Simulation summary

| compound | space group | method | elastic stiffness c44 [GPa] | polycrystalline Poisson's ratio ν (Hill average) |
|---|---|---|---|---|
| Sb2In2Se3Te3 | R3m | MACE-MPA-0+D3(BJ) (machine-learned potential) | 14.81 | 0.301 |